First-principles data

Sr2SmNbO6 (space group P21/c) / r2SCAN meta-GGA / average partial charge on strontium by Bader partitioning 1.62 e / average partial charge on samarium by Bader partitioning 2.16 e / average partial charge on niobium by Bader partitioning 2.87 e / average partial charge on oxygen by Bader partitioning -1.38 e
Sc₂Mn₂Fe₁₅ (space group R-3m) / r2SCAN meta-GGA / average partial charge on scandium by Bader partitioning 1.59 e / average partial charge on manganese by Bader partitioning 0.32 e / average partial charge on iron by Bader partitioning -0.25 e
Rb2PdRh2S4 (space group Fmmm) / r2SCAN meta-GGA / average partial charge on rubidium by Bader partitioning 0.83 e / average partial charge on palladium by Bader partitioning 0.25 e / average partial charge on rhodium by Bader partitioning 0.33 e / average partial charge on sulfur by Bader partitioning -0.64 e
La₂Ni₅Zn₂ (space group R-3m) / r2SCAN meta-GGA / average partial charge on lanthanum by Bader partitioning 1.26 e / average partial charge on nickel by Bader partitioning -0.44 e / average partial charge on zinc by Bader partitioning -0.16 e
Ca2SnS4 (space group Ama2) / r2SCAN+rVV10 / average partial charge on calcium by Bader partitioning 1.55 e / average partial charge on tin by Bader partitioning 1.56 e / average partial charge on sulfur by Bader partitioning -1.17 e
C₁₁H₁₃N₃O₈ (space group P-1) / r2SCAN+rVV10 / average partial charge on carbon by Bader partitioning 0.86 e / average partial charge on hydrogen by Bader partitioning 0.33 e / average partial charge on oxygen by Bader partitioning -1.23 e / average partial charge on nitrogen by Bader partitioning -1.30 e
Ca₆Ge₂NS (space group P2₁/c) / r2SCAN+rVV10 / average partial charge on calcium by Bader partitioning 1.37 e / average partial charge on germanium by Bader partitioning -2.27 e / average partial charge on nitrogen by Bader partitioning -2.08 e / average partial charge on sulfur by Bader partitioning -1.61 e
Ca4CuAgN2 (space group Amm2) / r2SCAN meta-GGA / average partial charge on calcium by Bader partitioning 1.38 e / average partial charge on copper by Bader partitioning -0.70 e / average partial charge on silver by Bader partitioning -0.84 e / average partial charge on nitrogen by Bader partitioning -1.99 e
NiPt₁₂O₁₆ (space group P-1) / r2SCAN+U / average partial charge on nickel by Bader partitioning 1.31 e / average partial charge on platinum by Bader partitioning 1.11 e / average partial charge on oxygen by Bader partitioning -0.91 e
Ba3Zn2Sb2As2 (space group C2/m) / r2SCAN+rVV10 / average partial charge on barium by Bader partitioning 1.29 e / average partial charge on zinc by Bader partitioning 0.37 e / average partial charge on antimony by Bader partitioning -1.01 e / average partial charge on arsenic by Bader partitioning -1.30 e
NiNSe (space group P21/c) / r2SCAN+rVV10 / average partial charge on nickel by Bader partitioning 0.38 e / average partial charge on nitrogen by Bader partitioning -0.01 e / average partial charge on selenium by Bader partitioning -0.37 e
Sr5CaZn6 (space group Cmmm) / r2SCAN meta-GGA / average partial charge on strontium by Bader partitioning 1.23 e / average partial charge on calcium by Bader partitioning 1.29 e / average partial charge on zinc by Bader partitioning -1.24 e